First-principles data

Calculations on BiGa3Al2N6 (P3m1) with PET-MAD-S 1.6 (machine-learned potential) yield a Voigt–Reuss–Hill shear modulus of 46.14 GPa, an E_VRH of 126.7 GPa, a C11 of 322.6 GPa, a C12 of 114.3 GPa, a C13 of 79.49 GPa and a C33 of 305.9 GPa. With Stillinger-Weber (force field), we obtain for ordered Cd0.5Zn0.5Te (P3m1) a Voigt–Reuss–Hill shear modulus of 20.41 GPa, an E_VRH of 53.70 GPa, a C11 of 83.27 GPa, a C12 of 37.09 GPa, a C13 of 30.84 GPa and a C33 of 73.93 GPa. Calculations on ordered AlP0.5Sb0.5 (P-4m2) with SevenNet-l3i5 (machine-learned potential) yield a Voigt–Reuss–Hill shear modulus of 29.63 GPa, an E_VRH of 76.66 GPa, a C11 of 102.6 GPa, a C12 of 35.25 GPa, a C13 of 47.48 GPa and a C33 of 91.32 GPa. Calculations on SrTiGa4 (P6/mmm) with PET-OMat-S (machine-learned potential) yield a Voigt–Reuss–Hill shear modulus of 31.94 GPa, an E_VRH of 80.74 GPa, a C11 of 112.5 GPa, a C12 of 40.74 GPa, a C13 of 40.55 GPa and a C33 of 64.26 GPa.